DFT results

SnAu2SbBi2 (space group Cm) | PET-MAD-S 1.6 (machine-learned potential) (remark: doubtful: it relaxed to a cell whose proportions differ from the given one's by over 8%) | isotropic shear modulus μ (Hill approximation): 6.46 GPa | VRH-averaged elastic modulus E: 18.60 GPa | Poisson's ratio from the Hill-averaged bulk and shear moduli: 0.440 | polycrystalline longitudinal sound velocity: 2.406 km s⁻¹ | polycrystalline transverse sound velocity: 0.786 km s⁻¹ | ΘD (elastic): 87.88 K
B19 VPt (space group Pmma) | PET-OMat-S (machine-learned potential) | isotropic shear modulus μ (Hill approximation): 99.53 GPa | VRH-averaged elastic modulus E: 257.8 GPa | Poisson's ratio from the Hill-averaged bulk and shear moduli: 0.295 | polycrystalline longitudinal sound velocity: 4.888 km s⁻¹ | polycrystalline transverse sound velocity: 2.637 km s⁻¹ | ΘD (elastic): 361.3 K
TcPt3O6 (space group Cmmm) | MACE-MPA-0 (machine-learned potential) | isotropic shear modulus μ (Hill approximation): 39.30 GPa | VRH-averaged elastic modulus E: 109.9 GPa | Poisson's ratio from the Hill-averaged bulk and shear moduli: 0.398 | polycrystalline longitudinal sound velocity: 4.596 km s⁻¹ | polycrystalline transverse sound velocity: 1.893 km s⁻¹ | ΘD (elastic): 280.2 K
HfZr2PdNi3P4 (space group Pm) | SevenNet-l3i5 (machine-learned potential) | isotropic shear modulus μ (Hill approximation): 57.89 GPa | VRH-averaged elastic modulus E: 152.8 GPa | Poisson's ratio from the Hill-averaged bulk and shear moduli: 0.320 | polycrystalline longitudinal sound velocity: 5.375 km s⁻¹ | polycrystalline transverse sound velocity: 2.764 km s⁻¹ | ΘD (elastic): 371.3 K
MgZnSnAl2 (space group I4mm) | PET-OMAD-S (machine-learned potential) | isotropic shear modulus μ (Hill approximation): 9.63 GPa | VRH-averaged elastic modulus E: 27.31 GPa | elastic stiffness coefficient c11: 77.85 GPa | elastic stiffness coefficient c12: 31.55 GPa | elastic stiffness coefficient c13: 50.40 GPa | elastic stiffness coefficient c33: 83.43 GPa
Ba2SrI6 (space group P-62m) | SevenNet-l3i5 (machine-learned potential) | isotropic shear modulus μ (Hill approximation): 6.28 GPa | VRH-averaged elastic modulus E: 17.27 GPa | elastic stiffness coefficient c11: 29.79 GPa | elastic stiffness coefficient c12: 21.89 GPa | elastic stiffness coefficient c13: 19.43 GPa | elastic stiffness coefficient c33: 26.08 GPa
SrCaFeH6 (space group F-43m) | MACE-MPA-0 (machine-learned potential) | isotropic shear modulus μ (Hill approximation): 32.13 GPa | VRH-averaged elastic modulus E: 80.91 GPa | elastic stiffness coefficient c11: 109.1 GPa | elastic stiffness coefficient c12: 29.42 GPa | elastic stiffness coefficient c44: 27.82 GPa | Poisson's ratio from the Hill-averaged bulk and shear moduli: 0.259
Zr2MnZn (space group P4/mmm) | PET-OMat-S (machine-learned potential) | isotropic shear modulus μ (Hill approximation): 47.30 GPa | VRH-averaged elastic modulus E: 126.2 GPa | elastic stiffness coefficient c11: 193.2 GPa | elastic stiffness coefficient c12: 86.08 GPa | elastic stiffness coefficient c13: 100.1 GPa | elastic stiffness coefficient c33: 184.4 GPa
Mg3Hg2Te5 (space group I-4m2) | PET-MAD-S 1.6 (machine-learned potential) | isotropic shear modulus μ (Hill approximation): 11.32 GPa | VRH-averaged elastic modulus E: 30.78 GPa | elastic stiffness coefficient c11: 55.20 GPa | elastic stiffness coefficient c12: 21.05 GPa | elastic stiffness coefficient c13: 32.56 GPa | elastic stiffness coefficient c33: 45.68 GPa
MnPd7 (space group R-3m) | PET-OMat-S (machine-learned potential) | isotropic shear modulus μ (Hill approximation): 46.03 GPa | VRH-averaged elastic modulus E: 124.8 GPa | Poisson's ratio from the Hill-averaged bulk and shear moduli: 0.356 | polycrystalline longitudinal sound velocity: 4.345 km s⁻¹ | polycrystalline transverse sound velocity: 2.054 km s⁻¹ | ΘD (elastic): 277.7 K
Ti4PdPtNi2Si4 (space group Pm) | MACE-MPA-0 (machine-learned potential) | isotropic shear modulus μ (Hill approximation): 58.53 GPa | VRH-averaged elastic modulus E: 155.5 GPa | Poisson's ratio from the Hill-averaged bulk and shear moduli: 0.328 | polycrystalline longitudinal sound velocity: 6.008 km s⁻¹ | polycrystalline transverse sound velocity: 3.039 km s⁻¹ | ΘD (elastic): 404.4 K
Ba2SrRuO6 (space group Fm-3m) | PBEsol (remark: doubtful: two programs disagree under PBEsol) | isotropic shear modulus μ (Hill approximation): 28.89 GPa | VRH-averaged elastic modulus E: 79.93 GPa | Poisson's ratio from the Hill-averaged bulk and shear moduli: 0.383 | polycrystalline longitudinal sound velocity: 5.020 km s⁻¹ | polycrystalline transverse sound velocity: 2.183 km s⁻¹ | ΘD (elastic): 295.5 K